With PBEsol, we obtain for In₂MgSe₂Te₂ (C2, #5) (remark: doubtful) a relative permittivity εr (electronic contribution, averaged over directions) of 8.300 and a polarization-averaged long-wavelength refractive index of 2.881.